{"formula": "Fe2Ge (100) surface", "sg": "I4/mmm", "case": "7.6 Å thick", "xc": "HSE", "remark": "doubtful: it includes the strain energy of another functional's geometry", "γ_surf [J/m^2]": 1.41}
{"formula": "V13Mo3", "sg": "Amm2", "case": "neutral Mo vacancy (next to 3 Mo and 11 V), 32-atom cell", "xc": "SCAN+rVV10", "average DOS within approximately ±0.4 eV of the Fermi level [states/eV per atom]": 1.295}